Computed values

r2SCAN+U+rVV10 gives alpha-FeSO3·3H2O an enthalpy of formation of -1.22 eV atom⁻¹.
r2SCAN meta-GGA gives Ba2Ag5Al4Ge (Amm2) an enthalpy of formation of -0.31 eV atom⁻¹.
r2SCAN+rVV10 gives YPm2Cs3S6 (C2/m) an enthalpy of formation of -2.15 eV atom⁻¹.
r2SCAN+rVV10 gives SrY2Te4 (P2/m) an enthalpy of formation of -1.77 eV atom⁻¹.
r2SCAN+U gives Gd3VO8H3 (P21/m) an enthalpy of formation of -2.83 eV atom⁻¹.
r2SCAN meta-GGA predicts that RuZn2La3Sr3O12 (Cm) has an enthalpy of formation of -2.73 eV atom⁻¹.
r2SCAN meta-GGA predicts that InAu6SrSb2 (Cmcm) has an enthalpy of formation of -0.32 eV atom⁻¹.
r2SCAN meta-GGA gives BeLi2SiO4 (C2221) an enthalpy of formation of -2.82 eV atom⁻¹.
r2SCAN+rVV10 predicts that KRb5F5 (C2/m) has an enthalpy of formation of -2.59 eV atom⁻¹.
r2SCAN meta-GGA gives ZnCa3Sr4 (P4/mmm) an enthalpy of formation of -0.03 eV atom⁻¹.
r2SCAN meta-GGA gives La2PdGa8 (P4/mmm) an enthalpy of formation of -0.50 eV atom⁻¹.
r2SCAN meta-GGA gives Ce2SrRaO6 (P21/m) an enthalpy of formation of -3.38 eV atom⁻¹.
r2SCAN meta-GGA gives ReHo3B7 (Cmcm) an enthalpy of formation of -0.71 eV atom⁻¹.
r2SCAN meta-GGA gives HgLiNa2F6 (P1) an enthalpy of formation of -2.30 eV atom⁻¹.
r2SCAN meta-GGA gives Sr3Zn3In (C2/m) an enthalpy of formation of -0.30 eV atom⁻¹.
r2SCAN+rVV10 gives GdTl9Te6 (I4/m) an enthalpy of formation of -0.57 eV atom⁻¹.